Simulation summary

## monoclinic HfO2 (-111) surface after fluorination (18.3 × 10¹⁴ F atoms/cm²), surface Hf atom (bonded to 4 F and 4 O; 2.2 Å below the adsorbate-free surface's top heavy atom) beside intact adsorbed dicobalt hexacarbonyl tert-butylacetylene, coverage 0.76 per nm²
r2SCAN ΔSCF on r2SCAN+rVV10 geometries results
remark: its lab check passed, but had no case like this; the surface is metastable, as it has a lower form; a bond of the surface opens; less sure for a transition metal in a compound
Hf 4f7/2 BE shift from the substrate line (initial-state part only): 0.63 eV